Crystal, Space group, System, Theory, Remark, Result
(100)-oriented NiIn3 surface, P4_2/mnm, d_slab = 13.5 Å, PBEsol, -, density of states N(E) averaged over approximately E_F ± 0.2 eV 0.541 states/eV per atom
La3BiIn4O12, Pm, -, LDA, -, "energy of mixing ΔE_mix (reference states: LaInO3 and BiInO3, both in space group Pnma) 1.623 meV per atom"
L12 Pt3Sn, -, -, r2SCAN+rVV10+SOC, -, density of states N(E) averaged over approximately E_F ± 0.4 eV 0.318 states/eV per atom
Ti3MoCo2, P4/mmm, -, MACE-MPA-0 (machine-learned potential), -, elastic tensor component C44 42.30 GPa; Poisson's ratio (Voigt–Reuss–Hill average) 0.368; longitudinal wave speed c_L in a polycrystal 5.699 km/s; polycrystalline shear wave velocity 2.601 km/s; elastic-constant Debye temperature T_D 361.4 K
(100)-oriented YFeF6 surface, C2/m, d_slab = 10.5 Å, PBEsol, -, maximum atom-resolved spin moment 4.034 μB
Pb4SnSe5, C2/m, -, PBEsol, doubtful: the gap is so narrow that the bands may be crossed or inverted, calculated energy gap 0.11 eV
K2ScTlI6, R3, "Se_I center (site 2 of 2), 1 out of 24", RS-DDH, doubtful, calculated max. energy gap near E_F 2.395 eV
Zr2ZnIn, I4/mmm, -, PBEsol, -, formation energy per atom -0.32 eV/atom